Computed values

formula; symmetry; case; functional; remark; result; measured
monoclinic Ba4Tl3InBi3As; Cm; -; PBEsol; -; bulk modulus B_0 30 GPa; -
tetragonal Hf2SnAs3; P-4m2; -; PBEsol; -; bulk modulus B_0 114 GPa; -
monoclinic PbSn5Se6; C2/m; -; HSEsol; -; volume per atom 26.5 A^3/atom; -
rock-salt PbSe; Fm-3m; -; rVV10; -; calculated minimum direct energy gap 0.361 eV; smallest direct gap 0.29 eV (rocksalt, 300 K)
Ti4AuSiC2; P-6m2; -; HSE06; -; volume per atom 13.2 A^3/atom; -
rhombohedral Cd4PbSTe4; R3m; -; HSE06; doubtful: it includes the strain energy of another functional's geometry; formation energy per atom -0.52 eV per atom; -
rhombohedral Pb7Si3; R3m; -; PBEsol; -; formation energy per atom 0.42 eV per atom; -
monoclinic Mg4ZnCdSe6; C2/m; -; MACE-MPA-0 (machine-learned potential); -; volume per atom 21.1 A^3/atom; -
tetragonal LiZn2InSe4; I-42m; -; MACE-MPA-0 (machine-learned potential); -; "second-order elastic constant C44 27.73 GPa; Poisson's ratio (Voigt–Reuss–Hill average) 0.300; longitudinal wave speed c_L in a polycrystal 3.858 km s⁻¹; S-wave velocity of the polycrystalline material 2.063 km s⁻¹; Debye temperature Θ_D from the average sound velocity 234.2 K"; -
BaHfAu2Ga2; P-6m2; -; PET-OMat-S (machine-learned potential); -; "second-order elastic constant C44 19.47 GPa; Poisson's ratio (Voigt–Reuss–Hill average) 0.308; longitudinal wave speed c_L in a polycrystal 3.363 km s⁻¹; S-wave velocity of the polycrystalline material 1.770 km s⁻¹; Debye temperature Θ_D from the average sound velocity 206.3 K"; -
cubic SiGe3C4; P-43m; -; PBEsol; -; bulk modulus B_0 195 GPa; -
hexagonal MgAg2Zn3; P6/mmm; -; HISS+SOC; -; density of states within about 0.2 eV of the Fermi energy 0.239 states/eV per atom; -
tetragonal SnSi7; P-4m2; -; HSE06; -; calculated minimum direct energy gap 0.928 eV; -
Bi2ScAlO6; R3; +1.5% biaxial strain in the (0001) plane; N12-SX; -; calculated bandgap energy 4.35 eV; -
cubic Mg3ZnSe4; P-43m; -; PBEsol; -; formation energy per atom -1.07 eV per atom; -
cubic Si; Ia-3; biaxially strained by -0.8% in the (001) plane; r2SCAN; -; "calculated density 2.577 g cm⁻³; ⟨d_NN⟩ 2.312 Å; minimum first-shell distance around Si 2.312 Å; first-shell Si bond distance (max.) 2.387 Å; strain along the (001) plane normal 0.319 %"; Si (Si-III (gamma), cubic, Ia-3): density 2.559 g/cm³ (metastable, after pressure release)
orthorhombic Nb2WCN2; Amm2; [010], [001] shear strain component = +4.5%; PBEsol; without LO-TO splitting; maximum zone-center phonon frequency (no LO-TO splitting) 639 cm-1; -
ZrNiCuAl; P63mc; -; HISS; -; density of states within about 0.2 eV of the Fermi energy 0.435 states/eV per atom; -
orthorhombic Sc3InYN5; Imm2; -; TASK; -; directional harmonic mean hole mass ⟨1/m_h*⟩⁻¹ 0.475 m₀; -
orthorhombic WAl; Pmma; lattice fixed to that of WIr; LDA; -; "density of states within about 0.2 eV of the Fermi energy 0.511 states/eV per atom; mean carrier speed at the Fermi energy 5.817 10⁵ m/s"; -
Si4CGe3; Amm2; -; LDA; -; calculated bandgap energy 0.00 eV; -
hexagonal Ba2Zn2SiPb; P-6m2; -; MACE-MPA-0 (machine-learned potential); without LO-TO splitting; maximum zone-center phonon frequency (no LO-TO splitting) 186 cm-1; -
cubic AuZn3; Pm-3m; lattice fixed to that of AuNi3; HSE06; -; lowest ω_opt(Γ) (< 0 if imaginary) 132.4 cm-1; -
monoclinic Ba3In2As3P; C2; -; r²SCAN+D4; -; volume per atom 31.7 A^3/atom; -